- the first transition state in the aqueous cleavage of the In-O bond of In(OH)2(H2O)-OGa(OH)2(H2O) (a cluster model of an oxide of In, Ga, Zn or Sn, such as IGZO or ITO) by HCl, 3 further explicit waters, etchant at 1 mol/L, its parts already together, a path on which the metal first binds the new group; at this point: In-Cl forms: ωB97M-V/SMD//B3LYP-D4 WBI of the forming In–Cl bond 0.27